Calculated properties

amorphous ZrLaON (23.4 at.% Zr, 15.6 at.% La, 42.7 at.% O and 18.3 at.% N)
functional: r²SCAN+rVV10
remark: a learned potential made the glass
average La Born effective charge Z*: 4.21 e
average N Born effective charge Z*: -3.31 e
average O Born effective charge Z*: -2.74 e
average Zr Born effective charge Z*: 4.76 e

amorphous Hf78Y15Zr7 oxide
functional: r²SCAN+rVV10
remark: a learned potential made the glass
average Hf Born effective charge Z*: 4.95 e
average O Born effective charge Z*: -2.49 e
average Y Born effective charge Z*: 3.87 e
average Zr Born effective charge Z*: 4.93 e

amorphous zinc tungsten germanium oxide (W/(Zn+W+Ge) = 0.19, Ge/(Zn+W+Ge) = 0.12)
functional: r²SCAN+rVV10
remark: a learned potential made the glass
average Ge Born effective charge Z*: 3.35 e
average O Born effective charge Z*: -1.94 e
average W Born effective charge Z*: 5.01 e
average Zn Born effective charge Z*: 2.24 e

amorphous B0.385C0.615:H (9 at.% H, ρ = 2.450 g/cm³)
functional: r²SCAN+rVV10
remark: a learned potential made the glass
average B Born effective charge Z*: 1.27 e
average C Born effective charge Z*: -0.79 e
average H Born effective charge Z*: -0.03 e

amorphous silicon barium oxide (Si0.95Ba0.05O1.95)
functional: r²SCAN+rVV10
remark: a learned potential made the glass
average Ba Born effective charge Z*: 2.53 e
average O Born effective charge Z*: -1.64 e
average Si Born effective charge Z*: 3.24 e

amorphous Si56B44 oxide
functional: r²SCAN+rVV10
remark: a learned potential made the glass; the cells have voids
average B Born effective charge Z*: 2.23 e
average O Born effective charge Z*: -1.58 e
average Si Born effective charge Z*: 3.25 e

amorphous SiMgCaON (25.9 at.% Si, 10.9 at.% Mg, 3.6 at.% Ca, 45.8 at.% O and 13.7 at.% N)
functional: r²SCAN+rVV10
remark: a learned potential made the glass
average Ca Born effective charge Z*: 2.41 e
average Mg Born effective charge Z*: 2.06 e
average N Born effective charge Z*: -2.10 e
average O Born effective charge Z*: -1.81 e
average Si Born effective charge Z*: 3.10 e

amorphous Se-Si (21 at.% Si, balance Se)
functional: r²SCAN+rVV10
remark: a learned potential made the glass
average Se Born effective charge Z*: -0.59 e
average Si Born effective charge Z*: 2.22 e

amorphous lanthanum hafnium oxide (Hf/(La+Hf) = 0.27)
functional: r²SCAN+rVV10
remark: a learned potential made the glass
average Hf Born effective charge Z*: 4.68 e
average La Born effective charge Z*: 4.10 e
average O Born effective charge Z*: -2.60 e

amorphous aluminum titanium tellurium oxide (Al/(Al+Ti+Te) = 0.34, Ti/(Al+Ti+Te) = 0.13)
functional: r²SCAN+rVV10
remark: a learned potential made the glass
average Al Born effective charge Z*: 3.14 e
average O Born effective charge Z*: -2.09 e
average Te Born effective charge Z*: 4.07 e
average Ti Born effective charge Z*: 4.66 e

amorphous tantalum bismuth aluminum niobium oxide (Bi/(Ta+Bi+Al+Nb) = 0.3, Al/(Ta+Bi+Al+Nb) = 0.12, Nb/(Ta+Bi+Al+Nb) = 0.08)
functional: r²SCAN+rVV10
remark: a learned potential made the glass
average Al Born effective charge Z*: 3.11 e
average Bi Born effective charge Z*: 4.27 e
average Nb Born effective charge Z*: 5.75 e
average O Born effective charge Z*: -2.46 e
average Ta Born effective charge Z*: 6.00 e

amorphous tantalum aluminum hafnium oxide (Al/(Ta+Al+Hf) = 0.31, Hf/(Ta+Al+Hf) = 0.31)
functional: r²SCAN+rVV10
remark: a learned potential made the glass
average Al Born effective charge Z*: 3.14 e
average Hf Born effective charge Z*: 4.96 e
average O Born effective charge Z*: -2.28 e
average Ta Born effective charge Z*: 5.62 e

amorphous tin hafnium indium oxide (Sn0.8Hf0.15In0.05O1.975)
functional: r²SCAN+rVV10
remark: a learned potential made the glass
average Hf Born effective charge Z*: 4.96 e
average In Born effective charge Z*: 3.49 e
average O Born effective charge Z*: -2.15 e
average Sn Born effective charge Z*: 4.17 e

amorphous aluminum zirconium hafnium oxide (Zr/(Al+Zr+Hf) = 0.39, Hf/(Al+Zr+Hf) = 0.05)
functional: r²SCAN+rVV10
remark: a learned potential made the glass
average Al Born effective charge Z*: 2.91 e
average Hf Born effective charge Z*: 4.91 e
average O Born effective charge Z*: -2.19 e
average Zr Born effective charge Z*: 4.80 e

amorphous HfSiON (23.8 at.% Hf, 14.6 at.% Si, 30.8 at.% O and 30.8 at.% N)
functional: r²SCAN+rVV10
remark: a learned potential made the glass
average Hf Born effective charge Z*: 4.65 e
average N Born effective charge Z*: -2.83 e
average O Born effective charge Z*: -2.39 e
average Si Born effective charge Z*: 3.42 e

amorphous Si0.676N0.324:H (29 at.% H, ρ = 2.464 g/cm³)
functional: r²SCAN+rVV10
remark: a learned potential made the glass
average H Born effective charge Z*: -0.50 e
average N Born effective charge Z*: -2.92 e
average Si Born effective charge Z*: 1.71 e

amorphous Se-As-Si (31 at.% As and 13 at.% Si, balance Se)
functional: r²SCAN+rVV10
remark: a learned potential made the glass
average As Born effective charge Z*: 1.09 e
average Se Born effective charge Z*: -1.16 e
average Si Born effective charge Z*: 2.37 e

amorphous gallium indium tungsten oxide (In/(Ga+In+W) = 0.31, W/(Ga+In+W) = 0.19)
functional: r²SCAN+rVV10
remark: a learned potential made the glass
average Ga Born effective charge Z*: 3.04 e
average In Born effective charge Z*: 3.48 e
average O Born effective charge Z*: -2.03 e
average W Born effective charge Z*: 5.30 e

amorphous zirconium barium titanium oxide (Ba/(Zr+Ba+Ti) = 0.19, Ti/(Zr+Ba+Ti) = 0.16)
functional: r²SCAN+rVV10
remark: a learned potential made the glass
average Ba Born effective charge Z*: 2.86 e
average O Born effective charge Z*: -2.52 e
average Ti Born effective charge Z*: 4.57 e
average Zr Born effective charge Z*: 5.00 e

amorphous S-Ge (36 at.% Ge, balance S)
functional: r²SCAN+rVV10
remark: a learned potential made the glass
average Ge Born effective charge Z*: 2.48 e
average S Born effective charge Z*: -1.39 e

amorphous gallium tin oxide (Sn/(Ga+Sn) = 0.26)
functional: r²SCAN+rVV10
remark: a learned potential made the glass
average Ga Born effective charge Z*: 3.02 e
average O Born effective charge Z*: -2.02 e
average Sn Born effective charge Z*: 4.04 e

amorphous AlLaYON (37.3 at.% Al, 3.5 at.% La, 2.6 at.% Y, 39.6 at.% O and 17 at.% N)
functional: r²SCAN+rVV10
remark: a learned potential made the glass
average Al Born effective charge Z*: 2.64 e
average La Born effective charge Z*: 3.94 e
average N Born effective charge Z*: -2.34 e
average O Born effective charge Z*: -2.07 e
average Y Born effective charge Z*: 3.58 e

amorphous Si95Zn5 oxide
functional: r²SCAN+rVV10
remark: a learned potential made the glass
average O Born effective charge Z*: -1.59 e
average Si Born effective charge Z*: 3.18 e
average Zn Born effective charge Z*: 1.77 e

amorphous Zr89Hf11 oxide
functional: r²SCAN+rVV10
remark: a learned potential made the glass
average Hf Born effective charge Z*: 5.12 e
average O Born effective charge Z*: -2.60 e
average Zr Born effective charge Z*: 5.20 e